Crystal, Symmetry, Case, Method, Result, experiment
orthorhombic MnThB₄, Pbam, -, r2SCAN meta-GGA, density 8.46 g/cm³; energy above competing phases 9 meV/atom; cohesive energy 6.21 eV/atom; states at Fermi level 0.32 per eV per atom, -
orthorhombic MnNaB₄, Pbam, -, r2SCAN meta-GGA, density 3.61 g/cm³; cohesive energy 4.91 eV/atom; states at Fermi level 0.117 per eV per atom, -
rhombohedral Pt₃Ca₂O₈, R-3m, -, r2SCAN meta-GGA, density 7.67 g/cm³; energy above competing phases -19 meV/atom; cohesive energy 4.92 eV/atom, -
tetragonal GaAgSiS₄, I-4, -, r2SCAN meta-GGA, density 3.58 g/cm³; energy above competing phases 0 meV/atom; cohesive energy 3.86 eV/atom, -
PtTi3O8, P-421m, -, r2SCAN+U, density 5.56 g/cm³; energy above competing phases 88 meV/atom, -
trigonal TaZrAsS, P3m1, -, r2SCAN+rVV10, density 9.01 g/cm³; energy above competing phases 71 meV/atom; cohesive energy 6.33 eV/atom; states at Fermi level 0.10 per eV per atom, -
rhombohedral Ti₃B₂N₂, R-3m, -, r2SCAN meta-GGA, density 5.05 g/cm³; cohesive energy 6.69 eV/atom; states at Fermi level 0.238 per eV per atom, -
tetragonal Zn₅Ru, I4, -, r2SCAN meta-GGA, density 8.10 g/cm³; energy above competing phases 16 meV/atom; cohesive energy 2.41 eV/atom; states at Fermi level 0.43 per eV per atom, -
orthorhombic TiB₄, Immm, -, r2SCAN meta-GGA, density 3.53 g/cm³; energy above competing phases 408 meV/atom; cohesive energy 6.15 eV/atom; states at Fermi level 0.20 per eV per atom, -
rhombohedral ordered GeTe₀.₅Se₀.₅, R3m, -, rev-vdW-DF2, density 5.76 g/cm³; energy above competing phases 12 meV/atom, -
orthorhombic BiSnCs, Imm2, -, r2SCAN meta-GGA, density 5.80 g/cm³; energy above competing phases -2 meV/atom; cohesive energy 2.45 eV/atom, -
monoclinic K₂SiS₄, C2/c, -, r2SCAN meta-GGA, density 2.00 g/cm³; energy above competing phases 23 meV/atom; cohesive energy 3.69 eV/atom, -
orthorhombic SrSb₂Te₂Se₈, C222₁, spin-paired calculation, r2SCAN meta-GGA, density 4.90 g/cm³; cohesive energy 2.85 eV/atom, -
MgSb2I2, R-3m, -, r2SCAN+rVV10, density 4.88 g/cm³; energy above competing phases 40 meV/atom; cohesive energy 2.76 eV/atom, -
CuTaMoO6, P21, -, r2SCAN meta-GGA, density 6.80 g/cm³; energy above competing phases 72 meV/atom; cohesive energy 5.98 eV/atom, -
LiSr2Ge3, Fddd, -, r2SCAN+rVV10, density 4.50 g/cm³; energy above competing phases -1 meV/atom; cohesive energy 3.61 eV/atom; states at Fermi level 0.16 per eV per atom, -
CuAu-type BiNa, -, -, r2SCAN+rVV10, density 6.97 g/cm³; energy above competing phases -53 meV/atom; cohesive energy 2.23 eV/atom; states at Fermi level 0.34 per eV per atom, density 6.65 g/cm³ (X-ray)
BaSr2V2O8, R-3m, -, r2SCAN+rVV10, density 4.84 g/cm³; energy above competing phases -1 meV/atom; cohesive energy 6.15 eV/atom, -
trigonal Sn₄Be₉Te₁₃, P3m1, -, r2SCAN+rVV10, density 5.49 g/cm³; cohesive energy 3.46 eV/atom; states at Fermi level 0.052 per eV per atom, -
In4C6Te5, P3, -, r2SCAN+rVV10, density 5.28 g/cm³; energy above competing phases 20 meV/atom; cohesive energy 4.86 eV/atom, -
VCoGa2, Pnma, -, r2SCAN meta-GGA, density 7.43 g/cm³; energy above competing phases 197 meV/atom; cohesive energy 3.88 eV/atom; states at Fermi level 0.12 per eV per atom, -
ErSi, Pnma, -, r2SCAN meta-GGA, density 7.79 g/cm³; energy above competing phases -69 meV/atom; states at Fermi level 0.42 per eV per atom, "density 7.874 g/cm³ (FeB type, X-ray)"
monoclinic Si₁₁As₄, C2/m, -, r2SCAN meta-GGA, density 3.08 g/cm³; energy above competing phases 30 meV/atom; cohesive energy 4.22 eV/atom, -
rhombohedral Na₂Cs₂Se, R-3m, -, DFT (PBEsol), density 2.75 g/cm³; energy above competing phases 86 meV/atom; states at Fermi level 0.16 per eV per atom, -
rhombohedral AlNa₃F₆, R3, -, r2SCAN meta-GGA, density 2.93 g/cm³; energy above competing phases 14 meV/atom; cohesive energy 4.60 eV/atom, "AlNa3F6 (cryolite, P21/c): density 2900 kg/m³ (298 K)"
rhombohedral MgCuTmS₃, R3m, -, r2SCAN+rVV10, density 4.80 g/cm³; energy above competing phases 36 meV/atom, -
cubic Ac₄Si₃, I-43d, -, r2SCAN meta-GGA, density 7.11 g/cm³; energy above competing phases -41 meV/atom; cohesive energy 4.67 eV/atom; states at Fermi level 0.01 per eV per atom, -
BaScO3, Pm-3m, -, r2SCAN meta-GGA, density 5.25 g/cm³; energy above competing phases 101 meV/atom; cohesive energy 5.96 eV/atom; states at Fermi level 0.69 per eV per atom, -
cubic AlAu₂Y, Fm-3m, -, r2SCAN meta-GGA, density 10.83 g/cm³; energy above competing phases 97 meV/atom; cohesive energy 4.37 eV/atom; states at Fermi level 0.40 per eV per atom, -
monoclinic SnAu₂CdO₄, P2/m, -, r2SCAN+rVV10, density 9.76 g/cm³; energy above competing phases 98 meV/atom; cohesive energy 4.02 eV/atom, -
tetragonal Cu₃Nb₅Sc, P4/nmm, -, r2SCAN meta-GGA, density 7.92 g/cm³; energy above competing phases 34 meV/atom; cohesive energy 5.37 eV/atom; states at Fermi level 0.84 per eV per atom, -
Bi8Te3, R-3m, -, vdW-DF-cx, density 9.06 g/cm³; energy above competing phases 10 meV/atom; states at Fermi level 0.07 per eV per atom, -